First-principles data

[rev-vdW-DF2//r2SCAN+rVV10] stepped H-covered Si(001)-(2×1) with SB steps of the nonrebonded type, reaction GeH2(g) + H* → GeH3* (insertion in a surface bond) at a surface Si atom at a step's edge, 4.73 nm² supercell (remark: not checked against measurements): adsorption energy before reaction, E(adsorbed) − E(separated) = -0.86 eV, energy of reaction, from isolated reactants to product = -1.82 eV